Calculated properties

PBE predicts that TiMoH (Cm) (under biaxial strain of -0.8% in the (100) plane) has a volume of 11.4 Å³ per atom.